| formula | space group | case | theory | cell volume per atom [Å^3/atom] |
|---|---|---|---|---|
| Ge3Si | P63mc | - | PET-OMat-S (machine-learned potential) | 23 |
| Sr₆V₅O₁₅ | P1 | - | PBE+U | 14 |
| 2H-chromium diselenide | - | -2% biaxial strain in the (0001) plane | LDA | 17 |
| ZrTiCo₂Sb₂ | P-4m2 | - | GGA-PBEsol | 17 |